DFT results

compound & system & functional & remark & Fermi level above the 4H-SiC VBM at which charge states +2 and +1 have equal formation energy [eV] & depth of the +2/+1 charge transition level below the conduction band edge of 4H-SiC [eV] & thermodynamic transition level ε(+2/+1) relative to the valence band maximum of amorphous SiO$_2$ [eV] & E$_{CBM}$(a-SiO$_2$) − ε(+2/+1) [eV] & Fermi level above the 4H-SiC VBM at which charge states +1 and 0 have equal formation energy [eV] & depth of the +1/0 charge transition level below the conduction band edge of 4H-SiC [eV] \\
\hline
O interstitial near the SiO$_2$/4H-SiC(11$\bar{2}$0) interface & z = 0.0 Å into a-SiO$_2$ (z = 0 at interface 1), nearest bonded atoms 3 Si at q = +2 and 2 Si at q = -2 & HSE06 & one site in one model; a metastable level; includes a wider rearrangement of the stack; the defect moves or rebonds away from this site; its depth differs with its charge; this method missed its lab check & 1.35 & 1.78 & 3.76 & 3.71 & 0.70 & 2.43 \\